DFT results

| formula | space group | system | method | largest atomic spin magnetic moment [μ_B] | E(ε) − E(0) [meV/atom] | mean in-plane stress (negative in compression) [GPa] |
|---|---|---|---|---|---|---|
| MgAg2MnO4 | P2/m | -2.25% biaxial strain in the (001) plane | DFT-PBEsol | 2.490 | 9.932 | -6.364 |